crystal	case	functional	remark	harmonic frequency [cm⁻¹]
α-cristobalite SiO2(101) surface with 4.9 single silanol groups per nm²	band of the twist of CH2 bonded to C and O (the higher in wavenumber of 2 such; one mode per cell) at the reacting site after the step O-HfCl3* + glycol → O-HfCl2(OCH2CH2OH)* + HCl (earlier: HfCl4 binds at O-H and loses Cl as HCl), cell area 1.6 nm²	rev-vdW-DF2	such values missed their lab check in r2SCAN+rVV10; the product may have lower forms	1254